Formula, Symmetry, Theory, Softest optical mode frequency at q = 0 (negative if unstable) [1/cm]
Cd3BiBr2Cl, Pm, PET-OMAD-S (machine-learned potential), 17.58